rVV10 predicts that Nb$_{2}$WReSe$_{8}$ in Pmm2 has a density of states within about 0.4 eV of the Fermi level of 0.528 states/eV per atom, a spin polarisation near the Fermi level of 1.55 % and a largest spin moment on one atom of 0.130 μB.

MS-B86bl predicts that Fe10CoPt in P-1 has a density of states within about 0.4 eV of the Fermi level of 0.573 states/eV per atom, a spin polarisation near the Fermi level of -28.85 % and a largest spin moment on one atom of 2.760 μB.